Relaxed structures from a DFT study of S on O's site next to a vacancy of Si in SiO2 (P3221)

They can include metastable forms and reference structures, such as a clean host or a free molecule. Learned potentials proposed many of the starting structures, and made any amorphous part.

A periodic cell (O95SSi47, charge -2), relaxed in r2SCAN:
143
Lattice="-12.2978 4.2601 0 -2.4596 -12.7802 0 7.3787 4.2601 10.8319" pbc="T T T"
Si -6.055 -1.988 0.004
O -2.436 -9.263 0.07
Si -8.653 -6.317 0.065
O -4.619 -10.351 0.386
O -9.425 -1.789 0.613
O -4.604 -1.687 0.626
O -7.072 2.606 0.577
O -2.187 -6.08 0.695
O -7.22 -6.187 0.786
O -12.001 2.443 0.803
O -12.414 -6.412 0.973
O -2.172 -2.616 1.021
O -4.68 -6.783 1.088
O -9.775 -6.692 1.144
O -11.932 -2.327 1.123
O -4.644 1.746 1.132
O -9.477 1.811 1.119
O -7.009 -2.552 1.188
Si -3.232 -10.328 1.251
S -1.499 -11.553 1.456
Si -3.532 -2.16 1.75
Si -6.104 2.046 1.744
Si -1.078 -6.426 1.814
Si -8.479 -2.311 1.81
Si -6.073 -6.574 1.852
Si -10.883 1.977 1.873
Si -11.149 -6.59 1.973
O -1.455 0.994 2.295
O -9.065 -3.674 2.439
O -6.694 0.687 2.39
O -3.454 -9.293 2.51
O -4.104 -3.472 2.494
O -11.315 0.547 2.496
O -6.457 -7.935 2.633
O -1.332 -7.782 2.619
O -3.264 -0.945 2.758
O -8.811 4.831 2.842
O -5.934 -5.358 2.904
O -1.08 -5.232 2.903
O -5.998 3.15 2.918
O -11.024 -5.335 3
O -8.415 -1.201 2.979
O 1.592 -1.295 3.142
Si -2.344 0.259 3.385
Si -2.495 -8.485 3.482
Si -10.02 -4.242 3.621
Si -5.021 -4.217 3.585
Si -0.081 -4.194 3.615
Si -7.499 -0.025 3.595
Si -7.523 -8.562 3.676
Si -9.826 4.109 3.867
O -8.454 -7.369 4.231
O -3.427 -7.358 4.171
O -0.949 -2.957 4.163
O -3.434 1.192 4.192
O -6.009 -3.157 4.273
O -10.871 -3.046 4.282
O -8.463 1.005 4.363
O -1.753 -9.351 4.63
O -1.473 -0.436 4.595
O 1.482 0.883 4.594
O -4.064 -4.87 4.707
O -6.458 -0.621 4.669
O -9.088 -4.89 4.769
O 0.708 -4.867 4.854
O -4.332 3.516 4.931
O -8.875 3.462 5.018
Si -3.576 -6.269 5.341
Si -1.101 -1.824 5.313
Si -8.541 -6.264 5.405
Si -6.077 -2.008 5.408
Si 1.288 -6.233 5.486
Si -3.674 2.137 5.473
Si 1.293 2.202 5.48
Si -8.524 2.011 5.627
O -7.092 -6.003 6.046
O -2.148 -6.039 6.046
O -4.663 -1.774 6.113
O 0.303 -1.639 6.098
O -2.242 2.491 6.142
O 2.73 2.587 6.128
O -9.606 -1.687 6.198
O -4.633 -6.835 6.411
O -2.173 -2.345 6.398
O -7.138 1.996 6.434
O -7.189 -2.461 6.458
O -7.106 5.976 6.534
O 0.27 -6.806 6.606
O 2.621 -2.705 6.648
O -4.617 1.484 6.639
O 0.275 1.86 6.681
Si -1.196 -6.571 7.23
Si -6.033 -6.54 7.157
Si -3.584 -2.301 7.197
Si 3.757 1.976 7.22
Si 1.207 -2.276 7.27
Si -8.531 -2.238 7.298
Si -1.203 2.03 7.282
Si -5.981 1.676 7.524
O -4.112 4.823 7.727
O -1.721 -7.974 7.835
O -3.935 -3.759 7.768
O 3.208 0.579 7.823
O 3.217 -7.91 7.867
O 0.538 -3.608 7.869
O -1.637 0.61 7.9
O -5.857 -5.499 8.338
O -1.189 -5.481 8.416
O 3.859 -5.393 8.449
O -3.454 -1.207 8.387
O 3.905 3.014 8.437
O 1.377 -1.185 8.456
O -6.307 0.399 8.475
O -5.851 3.002 8.458
O -1.183 3.141 8.459
Si -5.12 -4.12 8.907
Si 2.339 -8.567 9.047
Si -2.573 -0.047 9.04
Si 2.321 -0.013 9.039
Si -4.939 4.228 8.971
Si -0.198 4.276 9.047
Si -0.293 -4.307 9.058
O -6.083 -2.945 9.146
Si 4.738 -4.436 9.416
O 1.279 -7.503 9.644
O 3.837 -3.057 9.591
O -5.836 5.391 9.636
O -1.065 5.494 9.628
O -3.5 1.106 9.694
O 1.402 1.158 9.666
O -1.228 -3.208 9.767
O 0.709 -4.946 10.14
O -3.909 3.686 10.094
O -4.21 -4.761 10.163
O -1.617 -0.642 10.204
O 3.273 -0.589 10.21
O 0.726 3.638 10.215
O 5.769 3.61 10.19
Si 1.273 -6.331 10.764
Si 3.758 -2.018 10.81
Si 6.304 2.224 10.822
Si -3.507 2.293 10.791
Si -1.171 6.659 10.756
